{"formula": "Sn4Te3Se", "sg": "Cmmm", "case": "holes", "xc": "HSE06+SOC", "maximum S²σ/τ at 300 K [×10¹⁰ W/(m K² s)]": 24, "maximum S²σ/τ at 600 K [×10¹⁰ W/(m K² s)]": 69, "maximum S²σ/τ at 900 K [×10¹⁰ W/(m K² s)]": 110}